Computed values

- BiY<sub>2</sub>SbO<sub>7</sub> [Imma], sheared by +1.8% between the [001] and [010] axes: DFT (PBE) energy relative to the unstrained structure 1.283 meV atom⁻¹, tangential stress 1.585 GPa